With r²SCAN, we obtain for tetragonal RbEu2Ta3O10 (space group P4/mmm) a volume of 15 Å³/atom. Calculations on tetragonal Li2CoMnS4 (space group I-4) with r²SCAN yield a volume of 19 Å³/atom. Calculations on rhombohedral NaTlO2 (space group R-3m) with r2SCANh yield a volume of 13 Å³/atom. With r²SCAN, we obtain for Zr2As (space group P4/nmm) a volume of 20 Å³/atom. Calculations on monoclinic ZrTeO4 (space group P2/c) with r²SCAN yield a volume of 15 Å³/atom. With r2SCAN+rVV10, we obtain for hexagonal KBeBi (space group P63/mmc) a volume of 29 Å³/atom. With r2SCAN+U, we obtain for trigonal RbNi(SO4)2 (space group P-3) a volume of 14 Å³/atom. With r2SCAN+rVV10, we obtain for hexagonal potassium auride (KAu) (space group P63/mmc) a volume of 33 Å³/atom. With GGA-PBE, we obtain for ReRu3Pt2 (space group P-62m) a volume of 14 Å³/atom. Calculations on CuVS2 (space group P63mc) with r²SCAN yield a volume of 15 Å³/atom. Calculations on tetragonal CePtSi (space group I41md) with r²SCAN yield a volume of 21 Å³/atom. Calculations on tetragonal Ni5Pd3 (space group P4/mmm) with r²SCAN yield a volume of 12 Å³/atom.